First-principles data

compound & space group & system & functional & result \\
\hline
SbAs₃Se₆ & P2₁/m, #11 & H in an interstitial position (Hᵢ) & the study of a defect (r2SCAN+rVV10, against HSE06's band edges) & defect's formation energy in mid-gap, under the growth that favours it 1.13 eV \\
MgCd₂Te₃ & Imm2, #44 & In atom occupying a Cd lattice site (In_{Cd}) & the study of a defect (r2SCAN, against HSE06's band edges, with one trapped carrier's self-interaction removed) & defect's formation energy in mid-gap, under the growth that favours it 0.04 eV \\
La4ZnO4TeSe2 & I-4m2 & As on Se's site & the study of a defect (r2SCAN, against HSE06's band edges, with one trapped carrier's self-interaction removed) & defect's formation energy in mid-gap, under the growth that favours it 0.24 eV \\
boron nitride (BN) & P3m1, #156 & C atom occupying a N lattice site (C_{N}) & the study of a defect (r2SCAN+rVV10, against HSE06's band edges, with one trapped carrier's self-interaction removed) & defect's formation energy in mid-gap, under the growth that favours it 0.51 eV \\
CuIn2PS2 & I-4m2 & interstitial H & the study of a defect (r2SCAN, against HSE06's band edges) & defect's formation energy in mid-gap, under the growth that favours it 1.23 eV \\
K₄BaY₆S₁₂ & C2/m, #12 & P atom occupying a S lattice site (P_{S}) & the study of a defect (r2SCAN+rVV10, against HSE06's band edges) & defect's formation energy in mid-gap, under the growth that favours it 1.43 eV \\
Be4TeSe3 & P3m1 & interstitial H & the study of a defect (r2SCAN+rVV10, against HSE06's band edges) & defect's formation energy in mid-gap, under the growth that favours it 1.07 eV \\
LiNd₃SiS₇ & P6₃, #173 & P atom occupying a S lattice site (P_{S}) & the study of a defect (r2SCAN, against HSE06's band edges) & defect's formation energy in mid-gap, under the growth that favours it 1.17 eV \\
zircon (ZrSiO₄) & - & N atom occupying an O lattice site (N_{O}) & the study of a defect (r2SCAN, against HSE06's band edges) & defect's formation energy in mid-gap, under the growth that favours it 1.67 eV \\
chalcopyrite MgSiAs2 & I-42d & interstitial H & the study of a defect (r2SCAN+rVV10, against HSE06's band edges) & defect's formation energy in mid-gap, under the growth that favours it 1.70 eV \\
AsSe₂ & C2/m, #12 & H in an interstitial position (Hᵢ) & the study of a defect (r2SCAN+rVV10, against HSE06's band edges) & defect's formation energy in mid-gap, under the growth that favours it 1.25 eV \\
ZnBe4Se5 & I-4 & Li on Be's site & the study of a defect (r2SCAN+rVV10, against HSE06's band edges, with one trapped carrier's self-interaction removed) & defect's formation energy in mid-gap, under the growth that favours it -0.11 eV \\
BaPbS₂ & P2₁/c, #14 & K atom occupying a Ba lattice site (K_{Ba}) & the study of a defect (r2SCAN, against HSE06's band edges, with one trapped carrier's self-interaction removed) & defect's formation energy in mid-gap, under the growth that favours it -0.24 eV \\
LTA-type zeolite silicon dioxide & - & Cu in an interstitial position (Cuᵢ) & the study of a defect (r2SCAN, against HSE06's band edges) & defect's formation energy in mid-gap, under the growth that favours it 3.85 eV; mid-gap cost of interstitial Cu from its element 3.85 eV \\
Mg3TeSe2 & Cc & Li on Mg's site & the study of a defect (r2SCAN+rVV10, against HSE06's band edges, with one trapped carrier's self-interaction removed) & defect's formation energy in mid-gap, under the growth that favours it 0.49 eV \\
MgInF₃ & Pm3̄m, #221 & H in an interstitial position (Hᵢ) & the study of a defect (r2SCAN+rVV10, against HSE06's band edges) & defect's formation energy in mid-gap, under the growth that favours it 1.91 eV \\
chalcopyrite BeCN₂ & - & Cu in an interstitial position (Cuᵢ) & the study of a defect (r2SCAN, against HSE06's band edges) & defect's formation energy in mid-gap, under the growth that favours it 9.49 eV; mid-gap cost of interstitial Cu from its element 9.49 eV \\
ordered Ga₀.₂Al₀.₈P & Cmc2₁, #36 & Be atom occupying an Al lattice site (Be_{Al}) & the study of a defect (r2SCAN, against HSE06's band edges) & defect's formation energy in mid-gap, under the growth that favours it 0.14 eV \\
magnesium orthogermanate (Mg₂GeO₄) & P4₁22, #91 & Cl in an interstitial position (Clᵢ) & the study of a defect (r2SCAN, against HSE06's band edges) & defect's formation energy in mid-gap, under the growth that favours it 5.37 eV; mid-gap cost of interstitial Cl from its element 4.17 eV \\
ordered In₀.₅Al₀.₅SiSe₂S & I4/mcm, #140 & H in an interstitial position (Hᵢ) & the study of a defect (r2SCAN+rVV10, against HSE06's band edges, with one trapped carrier's self-interaction removed) & defect's formation energy in mid-gap, under the growth that favours it 1.70 eV \\
Ba₃H₅I & Cmcm, #63 & K atom occupying a Ba lattice site (K_{Ba}) & the study of a defect (r2SCAN, against HSE06's band edges) & defect's formation energy in mid-gap, under the growth that favours it 1.65 eV \\
SiB2CP2 & Cmc21 & interstitial H & the study of a defect (r2SCAN, against HSE06's band edges) & defect's formation energy in mid-gap, under the growth that favours it 2.56 eV \\
HgBe₂Te₃ & I4̄m2, #119 & H in an interstitial position (Hᵢ) & the study of a defect (r2SCAN+rVV10, against HSE06's band edges) & defect's formation energy in mid-gap, under the growth that favours it 1.41 eV \\
Li₃MgSiN₃ & Pbca, #61 & C atom occupying a N lattice site (C_{N}) & the study of a defect (r2SCAN, against HSE06's band edges) & defect's formation energy in mid-gap, under the growth that favours it 1.24 eV \\